Calculated properties

F2(HO)Si–OSiH3 species | MP2 (Psi4, basis: jun-cc-pV(Q+d)Z) | energy of reaction with the CF radical -1.837 eV
H3Si–OSiH3 species | CCSD(T) (PySCF, basis: def2-TZVPD) | energy of reaction with the CF radical -1.816 eV
(H3C)3Si–OCF3 species | ωB97M-V (Psi4, def2-TZVPD, basis: def2-QZVPPD) | energy of reaction with the CF radical -2.161 eV